Computed values

When zinc-blende cadmium(II) sulfide (space group F-43m, cubic) is calculated with HSEsol, the calculated band gap Eg is 1.9 eV. Measurements on it find a band gap of 2.4 eV (zincblende, 300 K, direct).
When a (001)-oriented surface of monoclinic aluminium tantalate (space group C2/m, monoclinic) (6.2 Å film) is calculated with DFT-PBE, the calculated band gap Eg is 4.2 eV.